Calculated properties

compound; space group; case; method; remark; isotropic ³¹P hyperfine coupling constant [MHz]; ³¹P dipolar HFC A_dip (A∥ = A_iso + 2A_dip) [MHz]
zinc-blende InP; F-43m; P on In's site, charge +1, spin 1/2, about C3v symmetry, nucleus: P with 3 In at 2.56 to 2.57 Å and 1 P at 2.61 Å, with the most spin; DD-PBE0 on HSE06 geometries; "its structure isn't quite that of the measured centre; the isotropic part lacks core polarization"; 662; 98.9
zinc-blende gallium(III) phosphide; -; Ru_Ga, charge -1, spin 1, about C3v symmetry, nucleus: P with 4 Ga at 2.35 to 2.37 Å, 5.95 Å from the atom with the most spin, mean of 6 alike; r²SCAN on HSE06 geometries; "the ground state is unsure; the isotropic part lacks core polarization"; 42.2; 3.77